DFT results

AgYPo2 (space group R-3m) by HSE06 → theoretical band gap Eg 1.2 eV